DFT results

Crystal & Space group & System & Theory & Remark & Activation energy of diffusion with equilibrium vacancies [eV] & Activation energy of diffusion at a fixed vacancy concentration [eV] \\
\hline
tungsten (W) & Pm$\bar{3}$n, cubic & Ca diffusion via vacancies, substituting for W, as a complex with a vacant W site & optB86b-vdW on r2SCAN geometries & the same calculation in r2SCAN missed its lab check on differences between solutes & 5.62 & 2.01 \\